First-principles data

A Ru-on-As substitution in monoclinic arsenic triselenide (space group P2_1/c) (site 4e (3 × Se, mean bond length 2.42 Å)) was studied in HSE06 (remark: this charge state isn't settled), where its nearest-neighbor Ru-Se distance (charge state -3) equals 2.43 Å and its Ru off-site displacement, q = -3 equals 0.27 Å.